First-principles data

Q: What does HSE06 on r2SCAN geometries give for vacancy-mediated migration of Si in hexagonal TaB2 (tantalum diboride) (P6/mmm) (replacing tantalum, with a tantalum-site vacancy as its partner) (remark: not checked against measurements; an upper bound; a hybrid on so coarse a k-mesh is unreliable in a metal; activation energies built on it missed their lab check)?
A: The Em in the (001) plane is 4.67 eV.

Task: estimate the r2SCAN on HSE06 geometries result for the point defect Au_Hf in HfZrO4 (HZO) (Pc) (polar orthorhombic phase, Hf and Zr in alternate (001) planes, charge 0, spin 1/2, about C1 symmetry, nucleus: O with 1 Au at 2.04 Å, 2 Zr at 2.20 to 2.31 Å and 1 Hf at 2.29 Å, 2.85 Å from the atom with the most spin).
Answer: CQ(¹⁷O) -6.88 MHz and Voronoi atomic spin population ρ 0.024 electrons

Q: What does RPBE on r2SCAN geometries give for interstitial Bi in amorphous Ni55W45 (initially placed in the largest voids and relaxed, averaged over sites) (remark: not checked against measurements; a learned potential made the glass; other atoms move most in some hops)?
A: The dissolution energy at the saddle point of the lowest-barrier hop, relative to bulk Bi is 3.99 eV.

Q: What does LAK on r2SCAN geometries give for an O atom (bonded to 2 Ga and 1 Zn; 2.83 Å from the defect) at interstitial H (charge -1; as H on metal; nearest metals Zn at 1.6 Å, Zn at 1.9 Å, Ga at 2.5 Å, Zn at 2.6 Å and Ga at 3.0 Å) in amorphous In-Ga-Zn-O (In:Ga:Zn = 1:1:2) (remark: such values missed their lab check; a learned potential made the glass; usually not the lowest form at this charge)?
A: The ¹⁷O quadrupole coupling C_Q (eQV_zz/h) is 3.96 MHz.

Task: estimate the r2SCAN+rVV10 result for a rearranged form of bare monoclinic ZrO2(001), after adsorbing 8.4 HBr per nm² (1.07 nm² cell) (remark: a rebuilt layer, which a real surface needn't reach).
Answer: initial-state mean Bader charge of the surface oxygen atoms that go on to bond 1 added H -1.26 e, mean atoms-in-molecules (AIM) Bader charge after the modification for surface O having 1 added H in its coordination shell -1.31 e, average backbond length to Zr before the modification for surface O bound to 1 of the added H (intact backbonds only) 2.002 angstrom and mean bond distance from surface O carrying 1 added H to its back-bonded Zr neighbours, intact bonds, after modification 2.143 angstrom

Task: estimate the LAK on r2SCAN geometries result for a Ga atom (bonded to 4 O; 3.73 Å from the defect) at interstitial H (charge +1; as a hydroxyl; nearest metals Ga at 2.4 Å, Ga at 2.5 Å, Ga at 2.7 Å, Ga at 2.7 Å and In at 3.5 Å) in amorphous InGaO_x (In/Ga = 1/5) (remark: such values missed their lab check; a learned potential made the glass; includes a lasting rearrangement of the glass; the sign means little, as η is near 1).
Answer: nuclear quadrupole coupling constant C_Q of ⁷¹Ga 15.8 MHz

Q: What does transition-state theory on PBEsol with r2SCAN+rVV10's prefactor give for an aluminum adatom on copper (110) (remark: the same calculation in r2SCAN+rVV10 missed its lab check on barriers; the prefactor is assumed, and may be tenfold off)?
A: The atomic exchange rate per path, adatom with surface atom, at 25 °C is 4.1e+08 s⁻¹, the atomic exchange rate per path, adatom with surface atom, at 100 °C is 2.5e+09 s⁻¹, the atomic exchange rate per path, adatom with surface atom, at 250 °C is 2e+10 s⁻¹ and the atomic exchange rate per path, adatom with surface atom, at 400 °C is 6.4e+10 s⁻¹.

Task: estimate the DFT-PBEsol result for layered hexagonal (held flat) Al0.75Sc0.25N with Ca on 2.08% of the cation sites and O on 2.08% of the anion sites (stress-free, one quasi-random Al35Sc12CaN47O cell) (remark: not checked against measurements).
Answer: energy difference from the wurtzite phase, E − E_wurtzite 82.8 meV per formula unit